* PbSi3 (space group P3m1): vdW-DF-C09 minimum optical phonon frequency ω_min at the Γ point (imaginary modes negative) 45.49 cm^-1